Computed values

At the r2SCAN with HSE06 band edges level, interstitial Mn in Si2CN4 [Aea2] (with the pure elements as reservoirs) (remark: a lower state may be missing; not checked against measurements) shows a formation energy with the Fermi level at midgap of 1.80 eV and a most stable charge state with the Fermi level at midgap of 1 e. At the HSE06 level, a Ga dopant on an Al site (Ga(Al)) in Al4Sb3As [P-43m, No. 215] (atomically ordered alloy, each species in equilibrium with its pure elemental phase) (remark: not checked against measurements) shows a formation energy with the Fermi level at midgap of 0.15 eV, a most stable charge state with the Fermi level at midgap of 0.00 e and a formation energy in the 0 charge state with the Fermi level at the valence band maximum of 0.15 eV. At the rev-vdW-DF2 with HSE06 band edges level, a Zn dopant on a Bi site (Zn(Bi)) in orthorhombic strontium bismuth tantalate [Cmc21, No. 36] (μ_i = μ_i(pure element) for every species) (remark: not checked against measurements) shows a formation energy with the Fermi level at midgap of 1.21 eV and a most stable charge state with the Fermi level at midgap of -1 e. At the rev-vdW-DF2 with HSE06 band edges level, an interstitial Pt atom (Pt(i)) in gallium antimonide (GaSb) (μ_i = μ_i(pure element) for every species) (remark: an unsure finite-size correction; a lower state may be missing; not checked against measurements) shows a formation energy with the Fermi level at midgap of 1.21 eV and a most stable charge state with the Fermi level at midgap of 0.00 e.